Simulation summary

[harmonic transition-state theory on r2SCAN+rVV10//rev-vdW-DF2] the reaction Ir(CH2CHCH2)2* + O* → Ir(CH2CHCH2)(CH2CHCH)* + OH* on Ir(100) (remark: the same calculation in rev-vdW-DF2 missed its lab check on barriers): log10 of the forward rate constant in s⁻¹ (200 °C, per site at unit coverages) = 6.1, log10 of the forward rate constant in s⁻¹ (300 °C, per site at unit coverages) = 7.2, log10 of the forward rate constant in s⁻¹ (400 °C, per site at unit coverages) = 8.0, log10 of the backward rate constant in s⁻¹ (300 °C, per site at unit coverages) = 3.1
[harmonic transition-state theory on r2SCAN+rVV10//rev-vdW-DF2] CH3CHCHC(ads) → CH2CHCHC(ads) + H(ads) on the Pt(111) surface (remark: the same calculation in rev-vdW-DF2 missed its lab check on barriers; the barrier may be too low, as DFT didn't follow the whole path): log10 of the forward rate constant in s⁻¹ (200 °C) = 5.8, log10 of the forward rate constant in s⁻¹ (300 °C) = 7.1, log10 of the forward rate constant in s⁻¹ (400 °C) = 8.0, log10 of the backward rate constant in s⁻¹ (300 °C, per site at unit coverages) = 4.4
[harmonic transition-state theory on rev-vdW-DF2] the reaction HCOOH* → HCO* + OH* on Ru(0001) precovered with 2.9 CH2CHCH2 per nm², 1.02 nm² cell (remark: this method missed its lab check on clean surfaces' barriers): log10 of the forward rate constant in s⁻¹ (200 °C) = 10.5, log10 of the forward rate constant in s⁻¹ (300 °C) = 10.8, log10 of the forward rate constant in s⁻¹ (400 °C) = 11.0
[harmonic transition-state theory on r2SCAN+rVV10//rev-vdW-DF2] SiH3Cl* → SiH3* + Cl*, Co/Si-terminated CoSi(100), 1.3 iPr-amd nm⁻² precoverage, 1.56 nm² cell, iPr-amd: N,N'-diisopropylacetamidinate (remark: the same calculation in rev-vdW-DF2 missed its lab check on clean surfaces' barriers; it may split as it lands; the barrier may be too high, as the path starts above the reactants' lowest state; the slab's lower magnetic state isn't used): log10 of the forward rate constant in s⁻¹ (200 °C) = 6.7, log10 of the forward rate constant in s⁻¹ (300 °C) = 7.7, log10 of the forward rate constant in s⁻¹ (400 °C) = 8.5
[harmonic transition-state theory on RPBE//rev-vdW-DF2] reaction NbI5* → NbI4* + I* on Si-terminated NbSi2(10-12) precovered with 3.3 N(CH3)2 per nm², 1.53 nm² cell (remark: the barrier may be too high, as the path starts above the reactants' lowest state; the saddle has no imaginary mode on a rigid slab; the surface itself rearranges; the layer rearranges into a higher form than its reference, and a lower one may exist; the search may have missed a lower arrangement of the layer; may be too fast, as any rise to the separated fragments isn't counted; the reactant is unbound in this method, so this means little): log10 of the forward rate constant in s⁻¹ (200 °C) = 4.0, log10 of the forward rate constant in s⁻¹ (300 °C) = 5.5, log10 of the forward rate constant in s⁻¹ (400 °C) = 6.5
[harmonic transition-state theory on optB88-vdW//rev-vdW-DF2] elementary step Al(CH3)2* + RuCl4* → Al(CH3)2Cl* + RuCl3* on Al/Ru-terminated RuAl(110) (remark: the same calculation in rev-vdW-DF2 missed its lab check on barriers): log10 of the forward rate constant in s⁻¹ (200 °C, per site at unit coverages) = 6.6, log10 of the forward rate constant in s⁻¹ (300 °C, per site at unit coverages) = 7.7, log10 of the forward rate constant in s⁻¹ (400 °C, per site at unit coverages) = 8.4, log10 of the backward rate constant in s⁻¹ (300 °C, per site at unit coverages) = 10.8
[harmonic transition-state theory on r2SCAN+rVV10//rev-vdW-DF2] the reaction SiHBr2* → SiBr2* + H* on Si-terminated hexagonal MoSi2(10-11) (remark: the same calculation in rev-vdW-DF2 missed its lab check on barriers; the surface itself rearranges; a bond is so stretched that an adsorbate may be little more than its pieces; no saddle, as the path falls straight to the products): log10 of the forward rate constant in s⁻¹ (200 °C) = 10.7, log10 of the forward rate constant in s⁻¹ (300 °C) = 11.0, log10 of the forward rate constant in s⁻¹ (400 °C) = 11.2
[harmonic transition-state theory on RPBE//rev-vdW-DF2] SiHCl3* → SiHCl2* + Cl* elementary reaction on Si-terminated IrSi ((011) facet, axes b < a < c) with an F precoverage of 5.1 per nm², 1.57 nm² cell (remark: the saddle has no imaginary mode on a rigid slab; the saddle is mainly another motion than the bond's breaking; the reactant is unbound in this method, so this means little): log10 of the forward rate constant in s⁻¹ (200 °C) = -5.9, log10 of the forward rate constant in s⁻¹ (300 °C) = -2.9, log10 of the forward rate constant in s⁻¹ (400 °C) = -0.8